Computed values

Compound	Symmetry	Theory	Intrinsic electron or hole concentration at 900 K [cm^-3]
LaCuMg2S4	Cmcm	HSE06 + SOC	2.2e+14